Calculated properties

W substituting for Al at the Σ3 (112)[1-10] symmetric tilt grain boundary in RhAl with the CsCl structure, one solute atom per 0.87 nm²
functional: r2SCAN
remark: not checked against measurements
energy of the solute at its most stable segregation site minus that on a substitutional site in bulk RhAl: -0.91 eV